Simulation summary

CH2CHNH2(a) → CHCHNH2(a) + H(a) on the Al-terminated (100) face of NiAl was studied in r2SCAN+rVV10//rev-vdW-DF2 (remark: the same calculation in rev-vdW-DF2 missed its lab check), where its Ea from the adsorbed reactant equals 1.36 eV and its transition-state energy referenced to the vapor-phase reactant equals -1.46 eV. Within rev-vdW-DF2, the reaction Rh(CH2CHCHCH2)(Cp)* → Rh(CH2CHCHCH2)* + (Cp)* on Rh(211) precovered with 1.7 (Cp) per nm² (simulation cell of 1.78 nm² in the surface plane) (remark: this method missed its lab check on clean surfaces' barriers; the layer rearranges into a higher form than its reference, and a lower one may exist; the search may have missed a lower arrangement of the layer) is found to have an Ea from the adsorbed reactant of 0.20 eV and a transition-state energy referenced to the vapor-phase reactant of -2.54 eV. Within optB88-vdW//rev-vdW-DF2, AlH2F(a) → AlHF(a) + H(a) on the Al-terminated (10-11) face of Ni2Al3 (remark: the same calculation in rev-vdW-DF2 missed its lab check) is found to have an Ea from the adsorbed reactant of 0.40 eV and a transition-state energy referenced to the vapor-phase reactant of -1.94 eV. the reaction H2* → 2 H* on Si-terminated tetragonal MoSi2(112) precovered with 8.1 Cl per nm² (1.24 nm² cell) was studied in r2SCAN+rVV10//rev-vdW-DF2 (remark: the same calculation in rev-vdW-DF2 missed its lab check on clean surfaces' barriers; the surface itself rearranges; the layer rearranges into a lower form than its reference; the layer has a lower arrangement that the search missed; counts from the reactant's rearranged layer; may include a further rebuilding of the surface; DFT didn't follow the whole path), where its Ea from the adsorbed reactant equals 0.69 eV. Within r2SCAN+rVV10//rev-vdW-DF2, the reaction CH3CH* → CH2CH* + H* on Al-terminated D023-ZrAl3(110) (remark: the same calculation in rev-vdW-DF2 missed its lab check) is found to have an Ea from the adsorbed reactant of 1.24 eV. the reaction Ru(dmbd)(CO)3* → Ru(dmbd)(CO)2* + CO* on Ru(10-15) precovered with 1.2 dmbd per nm² (1.69 nm² cell, dmbd: 2,3-dimethylbutadiene) was studied in RPBE//rev-vdW-DF2 (remark: an adsorbed state may be short-lived; only an estimate, as no saddle converged; the top lies below the separated reactants or products), where its Ea from the adsorbed reactant equals -0.27 eV. Within r2SCAN+rVV10//rev-vdW-DF2, the elementary step MoCl4* → MoCl3* + Cl* on Al-covered Mo(110) with 14.3 preadsorbed Al atoms per nm² (simulation cell of 1.12 nm² in the surface plane) (remark: the same calculation in rev-vdW-DF2 missed its lab check on clean surfaces' barriers; it may split as it lands; further bonds break past the saddle) is found to have an Ea from the adsorbed reactant of 0.57 eV. Within rev-vdW-DF2, the SiH2Cl2* → SiHCl2* + H* step on a NiSi(111) slab with Ni/Si termination and 1.3 iPr-amd per nm² already adsorbed (1.54 nm² cell, iPr-amd: N,N'-diisopropylacetamidinate) (remark: this method missed its lab check on clean surfaces' barriers; the saddle is mainly another motion than the bond's breaking) is found to have an Ea from the adsorbed reactant of 0.20 eV, a transition-state energy relative to the separately adsorbed products of 1.25 eV and a transition-state energy referenced to the vapor-phase reactant of -0.32 eV. the elementary step Ni(CH2CHCH2)2* → Ni(CH2CHCH2)(CH2CCH2)* + H* on δ-phase Ni2Si(100) in the b < a < c axis setting (Ni termination) with Si pre-adsorbed at 13.4 per nm² (simulation cell of 1.05 nm² in the surface plane) was studied in rev-vdW-DF2 (remark: this method missed its lab check on clean surfaces' barriers; the surface itself rearranges; the barrier may be far too high, as the path may not begin at the reactant's lowest pose; DFT didn't follow the whole path), where its Ea from the adsorbed reactant equals 1.62 eV. Within RPBE//rev-vdW-DF2, AlH(CH3)2* → Al(CH3)2* + H* on the Al-terminated RuAl(100) surface with 2.5 acac/nm² preadsorbed (1.61 nm² cell, acac: acetylacetonate) (remark: the barrier may be too high, as the path starts above the reactants' lowest state; the layer rearranges into a higher form than its reference, and a lower one may exist) is found to have an Ea from the adsorbed reactant of 1.54 eV, a transition-state energy relative to the separately adsorbed products of 1.06 eV and a transition-state energy referenced to the vapor-phase reactant of 1.06 eV. H2(ads) → 2 H(ads) on Si-terminated CoSi2(111), Cl precoverage 9.9 nm⁻² (simulation cell of 1.12 nm² in the surface plane) was studied in r2SCAN+rVV10//rev-vdW-DF2 (remark: the same calculation in rev-vdW-DF2 missed its lab check on clean surfaces' barriers; the surface itself rearranges; the layer rearranges into a lower form than its reference; the layer has a lower arrangement that the search missed; the barrier may be too high, as the path starts above the reactants' lowest state; counts from the reactant's rearranged layer; the top may be too high, as its layer is in a higher form than the reactant's; may include a further rebuilding of the surface; DFT didn't follow the whole path), where its Ea from the adsorbed reactant equals 1.63 eV. Within rev-vdW-DF2, the reaction CH3C(CH)O* → CH3CCH* + O* on Ir(100) (remark: this method missed its lab check) is found to have an Ea from the adsorbed reactant of 0.93 eV.